Computed values

Q: What does LAK on r2SCAN geometries give for an O atom (of a hydroxyl; neighbours Zn at 1.90 Å (which has 4 O), In at 2.15 Å (5 O); H at 0.989 Å; 0.99 Å from the defect) at interstitial H (charge -1; as a hydroxyl; nearest metals Zn at 2.6 Å, In at 2.8 Å, In at 2.8 Å, Zn at 2.9 Å and Zn at 3.1 Å) in amorphous InGaZnO$_{4}$ with a low mass density of 4.75 g cm⁻³ (remark: such values missed their lab check; a learned potential made the glass; it may ionize in a larger cell; metals trap two of the electrons, and in HSE06 such forms are almost never as stable as charge +1; the sign means little, as η is near 1)?
A: The NQCC C_Q for ¹⁷O is -5.17 MHz and the electric field gradient asymmetry parameter is 0.99.